Computed values

We ran r2SCAN+rVV10 on the band of the Si-F stretch of F bonded to Si (the lower in wavenumber of 2 such; 4 modes per cell) on amorphous Si3N4 with 4.3 F and 4.3 NH per nm² (1.2 nm² surface cell) (remark: one small patch, and a learned potential made the glass; less sure, as it couples to atoms that were held) and found that its share of the named motion in the band is 73 %.